DFT results

With r²SCAN, we obtain for α-IrV a R at λ = 450 nm of 62 %, a R at λ = 550 nm of 61 %, a R at λ = 633 nm of 62 % and a R at λ = 650 nm of 62 %. With r²SCAN, we obtain for BIn2Pt2Rh4 (I4/mmm) a R at λ = 450 nm of 59 %, a R at λ = 550 nm of 66 %, a R at λ = 633 nm of 63 % and a R at λ = 650 nm of 63 %. With r²SCAN, we obtain for Ag4YZn2 (I4/mmm) a R at λ = 450 nm of 51 %, a R at λ = 550 nm of 64 %, a R at λ = 633 nm of 68 % and a R at λ = 650 nm of 69 %. Calculations on Ti4Rh5Al (P4/mmm) with r²SCAN yield a R at λ = 450 nm of 48 %, a R at λ = 550 nm of 48 %, a R at λ = 633 nm of 51 % and a R at λ = 650 nm of 52 %. With r²SCAN, we obtain for UAl3 (Pm-3m) a R at λ = 450 nm of 59 %, a R at λ = 550 nm of 52 %, a R at λ = 633 nm of 54 % and a R at λ = 650 nm of 56 %. With r²SCAN, we obtain for C2TaV3 (Imma) a R at λ = 450 nm of 50 %, a R at λ = 550 nm of 52 %, a R at λ = 633 nm of 52 % and a R at λ = 650 nm of 52 %. With r²SCAN, we obtain for NNb2O5Sr2 (P4/mmm) a R at λ = 450 nm of 12 %, a R at λ = 550 nm of 9 %, a R at λ = 633 nm of 5 % and a R at λ = 650 nm of 4 %. Calculations on AlMgSc (P6_3/mmc) with r²SCAN yield a R at λ = 450 nm of 42 %, a R at λ = 550 nm of 48 %, a R at λ = 633 nm of 50 % and a R at λ = 650 nm of 52 %.